With DFT (PBE), we obtain for an atomically thin sheet of AsSSbTe2 (at an in-plane biaxial strain of +1.5%) (remark: doubtful) an electron affinity of 4.97 eV.